{"formula": "cubic MgAl₂O₄", "sg": "Fd3̄m, No. 227", "case": "cleavage along the (311) plane, spinel structure, a cut that shares one atomic plane's atoms between the two sides, with O outermost on both sides", "xc": "DFT (r2SCAN)", "remark": "not checked against measurements; may depend on the slab's thickness", "relaxed work of separation (both faces together, in the 1×1 cell) [J/m²]": 4.14}